DFT (LDA) gives polar orthorhombic (Pca21) Hf0.5Zr0.5O2 with Nb on 12.5% of the cation sites and compensating vacancies on 3.12% of the cation sites (stress-free, one quasi-random Zr14Hf13Nb4O64 cell, single domain, axis 1 the long one and 3 along the polarization as counted from fluorite) (remark: not checked against measurements) a stiffness matrix element C11 of 379 GPa, a stiffness matrix element C22 of 367 GPa, a stiffness matrix element C33 of 353 GPa, a stiffness matrix element C23 of 125 GPa, a stiffness matrix element C13 of 117 GPa and a stiffness matrix element C12 of 154 GPa. DFT (LDA) gives tetragonal Hf0.5Zr0.5O2 in P42/nmc with Si at 6.25% of the cation sites and uncompensated O vacancies at 3.12% of the O sites (relaxed lattice parameters and positions (zero stress), one Hf15Zr15Si2O62 SQS, no configurational averaging) (remark: not checked against measurements) a mean optical dielectric constant of 5.70. DFT-r2SCAN predicts that interstitial C at the coincidence interface of Al-terminated θ-CuAl2(001) with Ti(0001) (most stable interstitial site, one solute atom per 1.08 nm², matched at 3:15 surface cells, rotated by 15°, Ti strained by 0.1% and -3.6%) (remark: not checked against measurements; an idealized interface, with no sites tried inside the Ti; the partner has distorted; the host has moments that may be an artifact; the interface was relaxed in a higher electronic state) has an interstitial segregation energy with respect to bulk CuAl2 (negative if segregation is exothermic) of -2.43 eV. RPBE//r2SCAN+rVV10 predicts that the etch step *NbF + *F → NbF2(g) (the Nb is an adatom, and takes F from the terrace) on Nb(110) with 0.8 F per nm² on its terrace (1.23 nm² cell) (remark: not checked against measurements; a higher saddle may lie on the way; the open-shell product is less sure) has a maximum energy climb along the path through desorption, from any state to a later one of 3.54 eV. DFT-r2SCAN gives gadolinium and tantalum co-doped HfO2, antipolar orthorhombic phase (Pbca), at 3.12% and 3.12% of cation sites, respectively (relaxed lattice parameters and positions (zero stress), one Hf30GdTaO64 SQS, no configurational averaging) (remark: not checked against measurements) an energy difference from the polar Pca2_1 phase, E − E(Pca2_1) of -16.0 meV per formula unit. B2GP-PLYP-D3(BJ)//ωB97X-D3(BJ) gives gaseous TaMe⁻ (quartet, anion of: methyltantalum) (remark: the doublet is spin-contaminated, so the true gap may differ much) a doublet-state electronic energy with respect to the quartet state of 0.58 eV. ωB97M-V//r2SCAN+rVV10 predicts that MoO2Cl2 on Si(110) whose top Si atoms each carry one H (molecular adsorption, coverage 0.80 nm⁻²) (remark: not checked against measurements; at best metastable, as a reacted form is lower in r2SCAN+rVV10) has an E_ads (negative for stable adsorption) of -0.40 eV. r2SCAN+rVV10 gives a surface O atom (bonded to C and Si; 1.1 Å below the adsorbate-free surface's top heavy atom) beside reacted F2 (split into F (on Si) and HF (with H from the slab, with no bond to the surface)) on 4H-SiC(0001):OH (all top Si atoms singly terminated) (areal coverage of 1.02 per square nanometer) (remark: an idealized termination; other products may be lower) an internuclear distance of the oxygen-carbon bond of 1.47 angstrom and an internuclear distance of the oxygen-silicon bond of 1.60 angstrom. DFT-r2SCAN predicts that O_i in a-InGaZnO4 (at a site where it rests at charge 0 as a peroxide ion, with O bonded to Ga at 1.86 Å, Ga at 2.25 Å, and O bonded to Zn at 1.92 Å) (remark: a learned potential made the glass; not checked against measurements, and a related check on crystals missed; the RPA puts such levels lower in energy; one site in one model; includes a lasting rearrangement of the glass) has an E_CBM - E(-2/0) of 1.08 eV. DFT-PBEsol predicts that atomic site-swapping disorder in TaAl3 (#139) (D0_22 phase, LRO parameter η = 0.00, 1 = fully ordered, 0 = fully disordered) (remark: a cell changed shape, which a film might not allow) has a d_min(Ta–Ta) of 2.70 angstrom, a smallest separation between any tantalum atom and its nearest aluminum neighbour of 2.69 angstrom and a d_min(Al–Al) of 2.68 angstrom. DFT-r2SCAN predicts that an O atom (bonded to 2 Ga and 1 Zn at 1.81 to 1.93 Å) in non-crystalline In–Ga–Zn oxide with [In]:[Ga]:[Zn] = 2:1:2 (defect-free, melt-quenched sample 3) (remark: such values missed their lab check; a learned potential made the glass) has a ¹⁷O quadrupole coupling constant (C_Q) of 4.38 MHz and an EFG asymmetry parameter η of 0.53. ωB97M-V/SMD//B3LYP-D4 with no outer waters predicts that aqueous [Ru(C6H6NO6)(H2O)2] (octahedral, doublet, ligand bound by 1 amine N and 3 carboxyl O; ligand, in any protonation state: nitrilotriacetate) has an E_HOMO of -9.288 eV, a LUMO eigenvalue (state may have diffuse character) of -0.830 eV, a continuum-model energy of solvation of -236.1 kJ/mol and an electric dipole moment (μ) of 11.50 D. r2SCAN-D4//ωB97X-D3(BJ) predicts that the gas-phase dissociative electron attachment e⁻ + MoO2Cl2(NHMe2) → MoO2Cl(NHMe2)⁻ + Cl (remark: not checked against measurements) has an Eth (thermochemical, 0 K) of 2.58 eV. ωB97M-V//r2SCAN+rVV10 gives the reaction BH3(g) + H* → BH2* + H2(g) (exchange with a surface group; the two bonds swap partners) at a surface Si atom on unrelaxed (coherent) Si0.5Ge0.5(001)-(2×1) layer with the in-plane lattice of Si, −2.0% strain, H-terminated surface (lateral cell area of 2.36 nm²) (remark: not checked against measurements; one random arrangement of the alloy; other bonds change too) an energy barrier measured from an intermediate of 0.65 eV, an apparent barrier referenced to separated reactants of 0.03 eV, an Ea,rev (from adsorbed products) of 0.04 eV and an overall barrier height, largest energy difference between any state and a later, higher one, counting desorption of 0.70 eV. vdW-DF2 gives BF3 on clean Ni(111) (molecular adsorption, coverage 1.20 nm⁻²) (remark: the same calculation in r2SCAN+rVV10 missed its lab check) an E_ads (negative for stable adsorption) of -0.20 eV. PBEsol on HSE06 geometries predicts that the model's 3 C atoms bonded to three Si and one O in the 4H-SiC in a stack of SiO2/4H-SiC (polar faces, model 4) (remark: atoms' shifts narrowly missed their lab check; one small model of the interface) has a mean initial-state C 1s binding-energy shift (relative to the mean line inside the 4H-SiC) of 1.46 eV, a lowest initial-state C 1s binding-energy shift (relative to the mean line inside the 4H-SiC) of 1.27 eV and a highest initial-state C 1s binding-energy shift (relative to the mean line inside the 4H-SiC) of 1.64 eV. a mean-field microkinetic model on optB88-vdW//rev-vdW-DF2 (worse than guessing on published processes) predicts that thermal ALD of Ru on Ru(0001) from Ru(cymene)(chd), then O2, then H2 (doses: 10 Pa for 2 s then 100 Pa for 10 s then 100 Pa for 10 s, with 5 s purges, chd: 1,3-cyclohexadiene, cymene: p-cymene) (remark: this model missed its lab check; the model has no sink for the precursor's carbon, so any that stays limits growth; no sign that the precursor is stable) has an ALD window upper limit (scan range 50–400 °C) of 400 °C. r2SCAN ΔSCF on r2SCAN+rVV10 geometries predicts that a surface O atom (bonded to 2 Si, and to Hf of the adsorbate; 1.5 Å below the adsorbate-free surface's top heavy atom; one of 2 alike) beside intact adsorbed HfCl4 on amorphous SiO2 with a surface Si-CH3 density of 4.1 nm⁻² (areal coverage of 0.69 per square nanometer) (remark: its lab check passed, but had no case like this; one small patch, and a learned potential made the glass; at best metastable, as a reacted form is lower) has an O 1s core-electron binding energy (CEBE) from the adsorbate-free substrate's vacuum level on a scale anchored to one measured line of 537.83 eV, a binding energy offset of the oxygen 1s photoemission peak from the substrate's own peak of 0.49 eV, an initial-state contribution to the O 1s core-level shift relative to the substrate peak of 0.63 eV and a final-state contribution to the O 1s core-level shift relative to the substrate peak of -0.14 eV. r2SCAN-D4/SMD//B3LYP-D4 predicts that hydrolysis of the Si–N bond in the silicon nitride cluster model Si(NH2)3-NHSi(NH2)3 by water in aqueous solution (extra explicit H2O: 3, medium: pure water, mechanism: associative) (remark: this method missed its lab check) has a reactant-complex free energy at 25 °C, referenced to the free reactants of -4.9 kJ/mol, a G_rel of the 1st TS (forming Si–O bond, 25 °C, zero at separated reactants) of 60.0 kJ/mol, a relative Gibbs energy of intermediate 1 (adduct, 25 °C, separated reactants = 0) of -16.8 kJ/mol, a free energy at 25 °C of the second activated complex (2 hydrogen transfers) relative to the sum of the individual reactant free energies of 12.9 kJ/mol, a Gibbs free energy of the second intermediate (adduct) relative to the separated reactants at 25 °C of -4.9 kJ/mol and a Gibbs free energy of TS3 (Si-N bond cleavage) relative to the separated reactants at 25 °C of 11.8 kJ/mol. r2SCAN + Landauer transport gives Cl at the Σ7 (111) twist grain boundary in fcc Cu (substituting for Cu, 0.86 solute atoms per nm²) (remark: this method missed its lab check on pure metals' clean boundaries; the solute changed the boundary's structure; may not be converged) an excess specific resistance relative to the clean boundary of 0.071 fΩ m², an area-normalized resistance of 0.175 fΩ m², a mean electron reflection probability of 16.3 % and a Landauer conductance per unit area of 0.9339 ×10¹⁵ S/m². harmonic transition-state theory on optB88-vdW//rev-vdW-DF2 predicts that the reaction Rh(acac)(CO)2* → Rh(CH3C(O)CHC(CH2)O)(CO)2* + H* on Rh(111) precovered with 23.5 B per nm² (1.57 nm² cell, acac: acetylacetonate) (remark: the same calculation in rev-vdW-DF2 missed its lab check on clean surfaces' barriers; the layer has a lower arrangement that the search missed; the barrier may be too high, as the path starts above the reactants' lowest state; the surface itself rearranges; the search may have missed a lower arrangement of the layer; may be too fast, as any rise to the separated fragments isn't counted) has a log₁₀ of the surface reaction probability per collision from the gas phase at 300 °C of 0.0. RPBE//rev-vdW-DF2 predicts that SiH2SiH2 on MnP-type RhSi(011), Si-terminated, in the b < a < c axis setting (remark: the same calculation in rev-vdW-DF2 missed its lab check; some starts fell apart, so it may be short-lived) has a formation energy (reference species: SiH4(g), H2(g)) of -0.72 eV. ωB97X-D3(BJ) predicts that gaseous SnMe3(dmae)⁺ (doublet, cation of: (2-dimethylaminoethoxo)trimethyltin) has a distance from the tin centre to a ligand carbon atom of 2.118 angstrom, a tin–oxygen distance of 2.042 angstrom, a tin–nitrogen distance of 4.844 angstrom, a narrowest C–Sn–C angle of 114 deg, a θ_max(C–Sn–C) of 116 deg and a C-Sn-N bond angle (min.) of 99 deg. DFT-PBEsol predicts that H atoms dispersed at random in the lattice interstices of AlRu (#221) (concentration of 11.8 per 100 host sites) has an electronic density of states at the Fermi energy, N(EF) of 0.66 states/(eV atom).